formula, space group, case, method, remark, result
La2Rh5B4, Fmmm, "(001) surface, ending in 2 B over La", r²SCAN, -, WF 2.26 eV
CaRh0.25V0.75O3, "Pnma, #62", random alloy, r2SCAN+U, -, average magnitude of the local V spin moment (atomic spheres) 0.54 μ_B
Ba5CaTe6 (131) surface, "C2/m, #12", "outermost layer Te, subsurface Ba5CaTe4, from the bulk band edges", r2SCAN+rVV10, -, IP 4.56 eV
tetragonal LaBiOS2, -, O vacancy (V_O), DD-RSH-CAM, "further charges may be stable; The perfect crystal gains by a distortion that a defect or a carrier set off in another calculation, so it is probably unstable at 0 K, and these numbers are for the undistorted form", charge-state transition level (2+/+) referenced to the VBM 1.15 eV; charge-state transition level (2+/+) under the CBM 0.00 eV; charge-state transition level (+/0) referenced to the VBM 1.15 eV; charge-state transition level (+/0) under the CBM 0.00 eV
Sr2Mn2SnO8 (100) surface, "C2/m, #12", "outermost layer Sr, subsurface 4 O", r2SCAN+U, -, magnetic moment within the atomic spheres of the uppermost Mn atoms 2.65 μ_B
rock-salt ScSe, -, dilute Rh solute, r²SCAN, it replaces Se; with a chemical potential of -3.57 eV for the replaced atom, dissolution energy from the elemental solute -1.98 eV
bixbyite Y2O3, -, "Zn–vacancy pair moving on the Y sublattice, q=-4", HSE, "The guest and the vacancy have formal charges of one sign, so they may repel, and be kept together only by the definition; this method missed its lab check", 3D migration barrier 2.51 eV
Sr2NiMoO6 (001) surface, "I4/m, #87", "outermost layer Sr2O2, subsurface NiMoO4, from the bulk band edges", r2SCAN+U, -, conduction band minimum below the vacuum level 1.82 eV
Zn2AsPO7, Cm, "(010) surface, ending in Zn over O", r²SCAN, -, surface energy per unit area 0.97 J/m²
Pt2B (010) surface, "Pnnm, #58", "outermost layer Pt, subsurface B", r²SCAN, -, WF 5.02 eV
Nb2OsB2, "P4/mnc, #128", "neutral B vacancy (V_B), B-rich growth conditions", r²SCAN, -, formation enthalpy 2.23 eV
MgMo3S4, "P-1, #2", "Mo vacancy (V_Mo), Wyckoff position 2i (0.46, 0.1, 0.77), at the chemical potential limit that most favours the defect", r2SCAN with HSE06 band edges, further charges may be stable, formation energy at the VBM for charge state 0 2.14 eV; formation energy at the VBM for charge state -1 2.96 eV; formation energy at the VBM for charge state -2 4.43 eV; formation energy at the VBM for charge state -3 6.32 eV
beta-GaS, -, "Ga vacancy (V_Ga), at the allowed chemical potentials that minimize its formation energy", r2SCAN+rVV10 with HSE06 band edges, -, defect formation energy at mid-gap 2.09 eV
α-quartz GeO2, -, substitutional Al on the Ge site (Al_Ge), r2SCAN with HSE06 band edges, -, unpaired-spin count for q = +1 0.00; unpaired-spin count for q = 0 1; unpaired-spin count for q = -1 0.00
monoclinic ZrO2, -, H–C complex (H_i–C_O), HSE, -, "complex binding energy (Fermi energy at mid-gap, positive if bound) 0.72 eV; complex binding energy (Fermi energy at the conduction band edge, positive if bound) -0.28 eV; complex binding energy (neutral defects, positive if bound) 3.30 eV"
CdSnSbP, "Cc, #9", "substitutional C on the P site (C_P), at the allowed chemical potentials that minimize its formation energy", r2SCAN+rVV10 with HSE06 band edges, -, defect formation energy at mid-gap 2.70 eV
CePtAl4Ge2 (0001) surface, "R-3m, #166", "outermost layer Al, subsurface Pt and, on the other side, outermost layer Al, subsurface Ge", r²SCAN, -, mean surface excess energy per unit area 1.25 J/m²; mean surface stress (fxx + fyy)/2 (tension positive) 0.1 N/m
Bi3GaO6 (110) surface, "Cmc2_1, #36", "outermost layer O, subsurface Bi, O and Ga, from the bulk band edges", HSE, -, IP 6.15 eV
Ba2Mn2OSe2F2, I4/mmm, "F migration by the vacancy mechanism, charge: -1, path: the easiest", r2SCAN on a learned potential's paths, -, diffusion barrier 0.48 eV
Cu6As4S9, P1, "F on S's site, site 1a at 0.25 0.49 1.01", r2SCAN with HSE06 band edges, further charges may be stable, unpaired-spin count for q = 0 1; unpaired-spin count for q = -1 0.00
hP12-WB2, P63/mmc, "(0001) surface, ending in W over B and, on the other side, ending in 2 B over W", r²SCAN, -, mean surface excess energy per unit area 2.95 J/m²; mean surface stress (fxx + fyy)/2 (tension positive) 8.5 N/m
LiTlNd2Mo4O16, C2/c, "Pb on Tl's site, in the growth that favours it most", r2SCAN with HSE06 band edges, "further charges may be stable; Its formation energy is below zero at every Fermi level, so either the crystal takes up this defect in bulk, or a competing phase that would limit it isn't listed", defect formation energy at mid-gap -0.82 eV
InGeS3, P-31m, N on S's site, r2SCAN+rVV10 with HSE06 band edges, -, unpaired-spin count for q = +1 0.00; unpaired-spin count for q = 0 1; unpaired-spin count for q = -1 0.00
NaBH4, P42/nmc, Si on B's site, HSE, further charges may be stable, charge-state transition level (+/−) referenced to the VBM 5.20 eV; charge-state transition level (+/−) under the CBM 2.42 eV